zinc-blende AlP (space group F-43m), interstitial Ni, neutral by r²SCAN => distance from Ni to P (the 4 nearest P) 2.38 Å, distance from Ni to Al (the 6 nearest Al) 2.74 Å